DFT results

crystal	space group	system	method	remark	result	expt.
B1 zirconium mononitride	-	carbon-for-nitrogen substitution (CN), 1-in-16 replacement	rVV10	-	average DOS within approximately ±0.4 eV of the Fermi level 0.335 states/eV per atom	-
hexagonal lithium bismuthide (0001) surface	P6<sub>3</sub>/mmc	8.5-Å-thick slab	PBEsol	-	electron affinity χ 2.18 eV	-
monoclinic HZO	Pc	neutral missing oxygen atom (VO) (site 2 of 4), 24-atom supercell	HSEsol	-	theoretical largest spacing between adjacent energy levels near the Fermi level 3.378 eV; theoretical HOMO-LUMO energy gap ΔE<sub>HL</sub> 1.759 eV	-
monoclinic YScSi<sub>2</sub>O<sub>7</sub>	C2	neutral missing silicon atom (VSi), 33-atom supercell	LDA	doubtful	net spin magnetisation per cell 1.999 Bohr magnetons; largest local magnetic moment (spin contribution) 0.803 Bohr magnetons	-
bcc indium (110) surface	-	13.1-Å-thick slab	PW91	-	WF 3.89 eV	In (phase not stated): work function 4.12 eV (polycrystal or average over low-index faces)
trigonal In<sub>2</sub>TeSe	P3m1	-	PET-MAD-S 1.6+D3(BJ) (machine-learned potential)	-	bulk modulus 27 GPa	-
WMoS4	-	sheet	LDA	-	electron affinity χ 4.26 eV	-
hcp Cu	P63/mmc	-	PBEsol	-	average DOS within approximately ±0.2 eV of the Fermi level 0.325 states/eV per atom; mean Fermi velocity ⟨v<sub>F</sub>⟩ 9.572 10⁵ m/s	-
hexagonal TiW<sub>2</sub>CN<sub>2</sub>	P-6m2	molybdenum-for-tungsten substitution (MoW), 1-in-8 replacement	PET-OMat-S (machine-learned potential)	-	substitution energy -0.10 eV	-
MoAlB MAB phase (001) surface	-	4.6-Å-thick slab	PBEsol	-	average nearest-neighbor distance ⟨d<sub>NN</sub>⟩ 2.133 angstrom; film thickness measured between the outermost atomic centers 3.291 angstrom; min. internuclear distance 1.744 angstrom	-
trigonal In<sub>3</sub>PAsSb	P3m1	sulfur-for-arsenic substitution (SAs) (site 2 of 2), with 25% sulfur	PBEsol	-	theoretical HOMO-LUMO energy gap ΔE<sub>HL</sub> 0.000 eV	-
GeSi2	C2/m	(100) surface, 5.9 Å film, hydrogen-capped	HSE06@PBE	-	theoretical lowest direct bandgap 2.167 eV	-